Simulation summary

reactant complex of the gas-phase abstraction Rh(Me-amd)(CO)2 + NH2 → Rh(CH3NC(CH3)NCH2)(CO)2 + NH3, doublet; Me-amd: N,N'-dimethylacetamidinate by r2SCAN-D4//ωB97X-D3(BJ) (remark: not checked against measurements) => relative enthalpy at 298 K (vs. separated reactants) -40.0 kJ/mol
atomic Br adsorbed on Sc/Si-terminated ScSi(010) (axes c < a < b) by RPBE//rev-vdW-DF2 (remark: the same calculation in rev-vdW-DF2 missed its lab check on binding energies) => adsorption free energy in the harmonic approximation at 200 °C and 10 Pa -3.01 eV, adsorption free energy in the harmonic approximation at 300 °C and 10 Pa -2.81 eV, adsorption free energy in the harmonic approximation at 400 °C and 10 Pa -2.61 eV
OH-containing amorphous SiO₂ (OH/Si molar ratio 1/6, cell composition Si₃₆O₇₅H₆), reaction Si-O + H2S → Si-SH + H-O of one molecule with one Si-O bond, single reaction site picked for a low TS: breaking bond 1.63 Å, first shell of attacked Si 4 O, first shell of leaving O 2 Si, angle at leaving atom 136° by rev-vdW-DF2 on r2SCAN+rVV10 geometries (remark: barely checked against measurements; the glass is a bond-switching model; probably about 0.2 eV too low, to judge by coupled cluster on molecules) => ΔE‡ (relative to the separated gas molecule and glass) 0.89 eV, reaction barrier measured from the molecule's most stable state beside the bond 1.22 eV
Si(110), with one H on each top Si atom, reaction Si-H* + Si2Cl6 → Si-Si(SiCl3)Cl2* + HCl (ligand exchange on a hydrogen-ended surface; SiCl3 = trichlorosilyl), 1.25 nm² cell by r2SCAN+rVV10 (remark: its k-points omit Γ, so the gap may be too wide) => slab ε_LUMO referenced to the vacuum level (after the step, any evolved gas removed) -3.73 eV
polar orthorhombic HfO₂ (Pca2₁) with N on 3.12% of anion sites, charge-compensated by vacancies on 1.56% of O sites, sharing the in-plane lattice of the polar phase's (111) film at -2% biaxial strain, in the orientation where its own energy is lowest, Hf₃₂O₆₁N₂ computational cell by HSE06 on r2SCAN+rVV10 geometries (remark: not checked against measurements) => computed VBM–CBM gap (counting any defect levels) 4.83 eV
amorphous In-Ga oxide (In:Ga = 3:1), Ga atom (bonded to 4 O; to 5 O without the defect; 2.39 Å from the defect) at an O vacancy holding two H (charge +2; as one H on metal and a hydroxyl; the missing O was bonded to 2 In and 2 Ga; nearest metals Ga at 1.8 Å, In at 2.4 Å, Ga at 2.4 Å, In at 2.4 Å and Ga at 3.4 Å) by HSE06 on r2SCAN geometries (remark: such values missed their lab check; a learned potential made the glass) => quadrupole interaction constant C_Q of the ⁷¹Ga nucleus -19.4 MHz
bixbyite indium sesquioxide [Ia3̄], nitrogen–titanium defect pair (N_{O}–Ti_{In}), +3 charge state, spin-1/2, at the In site with 6 O neighbors at an average distance of 2.19 Å, near-C1 symmetry by hybrid DFT (HSE06) => total spin population on the In atoms 0.03 electrons, total spin population on the N atoms 0.65 electrons, total spin population on the O atoms 0.35 electrons, total spin population on the Ti atoms -0.02 electrons
single B atom inserted into amorphous Ti₆₀Ni₄₀, multi-cell average, minimum-energy site by DFT (r2SCAN) (remark: a most stable site has a host atom moved to another place, and a lower one may have been missed; a learned potential made the glass) => first-neighbour distance of B 2.09 Å, first-shell coordination number of B 8.7
(112̄1)[11̄00] symmetric tilt grain boundary in hcp Ti, uniaxial strain along the GB normal at 0 K with no lateral strain, 36-site bicrystal supercell, shortest dimension 5.1 Å, 13 Å between GBs, E_cut = 450 eV, zero strain at the clean bicrystal length, positive in tension by RPBE (remark: a lower structure of the boundary may exist; the cell's two boundaries interact) => σ_nn(ε = 18%) 14.5 GPa, σ_nn(ε = 21%) 15.3 GPa, σ_nn(ε = 24%) 15.9 GPa, σ_nn(ε = 25.5%) 16.1 GPa, σ_nn(ε = 26.25%) 14.9 GPa, σ_nn(ε = 27%) 15.1 GPa
the gas-phase oxidative addition Ir(CH2CHCH2)(CO)2 + CH3CH2I → Ir(CH2CHCH2)(C2H5)I(CO)2 by ωB97M-V//ωB97X-D3(BJ) (remark: this method missed its lab check on transition metals' reaction enthalpies; the path may end in a higher isomer of the product) => enthalpy of reaction at 298 K -91.8 kJ/mol, Gibbs free energy of reaction at 100 °C and 1 bar -20.8 kJ/mol, Gibbs free energy of reaction at 200 °C and 1 bar -1.5 kJ/mol, Gibbs free energy of reaction at 300 °C and 1 bar 17.7 kJ/mol, Gibbs free energy of reaction at 400 °C and 1 bar 36.7 kJ/mol
the reaction Ru(CO)4* → Ru(CO)3* + CO* on Ru/Si-terminated CsCl-type RuSi(110) precovered with 10.3 H per nm², 0.97 nm² cell by harmonic transition-state theory on rev-vdW-DF2 (remark: this method missed its lab check on clean surfaces' barriers; the layer rearranges into a higher form than its reference, and a lower one may exist; it may split as it lands; only an estimate, as no saddle converged; may be too fast, as any rise to the separated fragments isn't counted) => log10 of the forward rate constant in s⁻¹ at 200 °C 10.1, log10 of the forward rate constant in s⁻¹ at 300 °C 10.4, log10 of the forward rate constant in s⁻¹ at 400 °C 10.7
amorphous InGaO_x (In/Ga = 1/2), O atom (bonded to 3 In and 1 Ga; 3.61 Å from the defect) at interstitial H (charge +1; as a hydroxyl; nearest metals Ga at 2.3 Å, Ga at 2.4 Å, In at 2.5 Å, Ga at 3.0 Å and In at 3.0 Å) by DFT (r2SCAN) (remark: such values missed their lab check; a learned potential made the glass) => ¹⁷O quadrupole coupling constant (C_Q) -1.30 MHz, EFG asymmetry parameter η 0.58
amorphous InGaO_x (In/Ga = 1/1), In atom (bonded to 6 O; 3.90 Å from the defect) at an O vacancy holding one H (charge +1; as H on metal; the missing O was bonded to 2 In and 1 Ga; nearest metals Ga at 1.7 Å, In at 2.2 Å, In at 2.3 Å, In at 3.6 Å and In at 3.7 Å) by HSE06 on r2SCAN geometries (remark: such values missed their lab check, which had only other elements; a learned potential made the glass) => ¹¹⁵In nuclear quadrupole coupling constant (C_Q) -210 MHz
CH₃CH₂I* → CH₃CHI* + H* on Ru(0001) precovered with 9.8 CO/nm², surface cell area 1.02 nm² by harmonic transition-state theory on rev-vdW-DF2 (remark: this method missed its lab check on clean surfaces' barriers; an adsorbed state may be short-lived; further bonds break past the saddle) => log10 of the site-normalized backward rate constant in s⁻¹ at unit coverages, 300 °C 9.5
Cl-doped 2H-WSe₂ (P63/mmc, 6.25% of Se sites substituted, 2.0×10²¹ cm⁻³), neutral dopants periodically arranged in the layered bulk, cell fixed to the undoped r2SCAN+rVV10 one, spin-orbit interaction omitted by LAK on r2SCAN+rVV10 geometries (remark: the same calculation in HSE06 missed its lab check) => computed bandgap shift of the undoped host with the same number of added electrons and a uniform compensating background 0.000 eV
a-In–Ga–Zn–O with cation ratio In:Ga:Zn = 2:3:1, Ga atom (bonded to 4 O; to 5 O without the defect; 2.56 Å from the defect) at an O vacancy (charge +2; the missing O was bonded to 3 In and 1 Ga; nearest metals In at 2.4 Å, In at 2.4 Å, In at 2.5 Å, Ga at 2.6 Å and Ga at 2.6 Å) by HSE06 on r2SCAN geometries (remark: such values missed their lab check; a learned potential made the glass; includes a lasting rearrangement of the glass) => quadrupole interaction constant C_Q of the ⁷¹Ga nucleus 10.9 MHz
bare siloxane-terminated α-quartz SiO₂(0001), reaction Ta(NMe2)5 → Ta(NMe2)4* + NMe2* (dissociative adsorption), 1.44 nm² supercell by RPBE//r2SCAN+rVV10 (remark: not checked against measurements) => E_ads before reaction (negative = bound) 0.45 eV
(100) surface of Si₀.₅Ge₀.₅ in the 2×1 reconstruction with one H at each end of every dimer, etch step (*Ge)2(*GeH)SiH + H2O2(g) → (*Ge)(*GeH)SiH(OH) + *Ge(OH) (H2O2 breaking the Si-Ge back bond), reacting Si: initial d(Si-H) = 1.49 Å, d(Si-Ge) = 2.38, 2.39, 2.45 Å, 2.39 Å bond broken, 1.22 nm² supercell by r2SCAN+rVV10 (remark: not checked against measurements; one random arrangement of the alloy) => E_ads of the reactant (negative if bound) -0.32 eV, E(product) − E(separated reactants) -3.75 eV
N₂H₄ on Mo(321) with 6.3 preadsorbed Br atoms per nm², surface cell area 1.11 nm² by RPBE//rev-vdW-DF2 (remark: the same calculation in rev-vdW-DF2 missed its lab check on clean surfaces) => adsorption energy, with more negative values meaning stronger binding -0.48 eV, adsorption energy difference from the bare surface (positive if weaker) 0.66 eV
GaSe-type In₂SeTe bilayer (upper layer Se-In-In-Te, lower layer Te-In-In-Se, from the bottom) sliding from AbbA BccB to AbbA CaaC stacking, stacking order: bottom → top, anions: uppercase by optB86b-vdW (remark: not checked against measurements; sensitive to the choice of valence shells) => γ_DW (shear, Frenkel-Kontorova) 0.703 eV/nm, Frenkel-Kontorova tensile soliton energy 1.156 eV/nm, tensile domain wall width (Frenkel-Kontorova model) 4.95 nm
half-monolayer (2×1) phase of O in triply coordinated sites on W(110), surface W atom (bonded to 10 W, and to Cl and Hf of the adsorbate; 1.1 Å below the adsorbate-free surface's top heavy atom) beside the adsorbed product of the step HfCl4 → HfCl3* + Cl*, at a coverage of 0.88/nm² by PBEsol ΔSCF on r2SCAN+rVV10 geometries (remark: its lab check passed, but had no case like this; the product may have lower forms) => BE(W 4f7/2) relative to the Fermi edge with single-line experimental calibration 31.27 eV, W 4f7/2 CLS relative to the substrate component -0.12 eV
monoclinic indium gallium zinc oxide [P2/m], tungsten on the indium site (W_{In}), Ga and Zn ordered in rows, charge +2, spin 1/2, on the In site with 6 O at a mean 2.19 Å, about Ci symmetry, nucleus: O with 1 W at 2.01 Å, 1 Zn at 2.06 Å and 2 In at 2.22 to 2.24 Å, 2.01 Å from the atom with the most spin, mean of 2 alike by hybrid DFT (HSE06) (remark: sensitive to the k-mesh) => ¹⁷O principal hyperfine coupling constant (smallest in magnitude) 1.18 MHz, oxygen-17 hyperfine interaction tensor eigenvalue with the middle absolute value 1.68 MHz, ¹⁷O A-tensor eigenvalue of largest magnitude -13.9 MHz, core-polarisation term of the isotropic ¹⁷O HFCC 2.08 MHz
N impurity replacing O at the 180° DW on (010) in the polar o-phase (Pca2_1) of Hf₀.₅Zr₀.₅O₂, tetragonal mode preserved across the wall, polar layers in registry, layered cation order along c, q = -1, defect at (0.25, 0.25, 0.25) in the nonpolar parent cell, 4-fold coordinated O site, one defect per 53 Å² of wall, wall motion with O remaining in its cation tetrahedron by LDA on r2SCAN+rVV10 geometries (remark: not checked against measurements; uncorrected for its images' field, which can attract the wall; may be far too low, as this method favours a form midway through the step) => activation energy of the single wall step that crosses the defect, taken in the easier direction 0.080 eV, activation energy for the domain wall to step through the defect (harder direction) 0.300 eV
amorphous InGaO_x (In/Ga = 2/1), In atom (bonded to 5 O; 3.85 Å from the defect) at an O vacancy holding one H (charge -1; as H on metal; the missing O was bonded to 2 In and 1 Ga; nearest metals Ga at 1.9 Å, In at 2.1 Å, In at 2.3 Å, In at 3.2 Å and Ga at 3.3 Å) by HSE06 on r2SCAN geometries (remark: such values missed their lab check, which had only other elements; a learned potential made the glass; metals trap two of the electrons, and in HSE06 such forms are almost never as stable as charge +1) => ¹¹⁵In nuclear quadrupole coupling constant (C_Q) -364 MHz